According to r2SCAN+rVV10, a free-standing (201) film of 12 cation layers cut from antipolar orthorhombic (Pbca) Hf0.5Zr0.5O2 (indexed on a 10.0 × 5.2 × 5.1 Å cell, Hf and Zr in alternate planes, bare) (remark: not checked against measurements) has a cation layer 1 effective coordination number (layers numbered from the surface, mean of top and bottom) of 4.8, a cation layer 2 effective coordination number (layers numbered from the surface, mean of top and bottom) of 6.5, a cation layer 3 effective coordination number (layers numbered from the surface, mean of top and bottom) of 6.8, a cation layer 4 effective coordination number (layers numbered from the surface, mean of top and bottom) of 6.8, a cation layer 5 effective coordination number (layers numbered from the surface, mean of top and bottom) of 6.8 and a cation layer 6 effective coordination number (layers numbered from the surface, mean of top and bottom) of 6.9.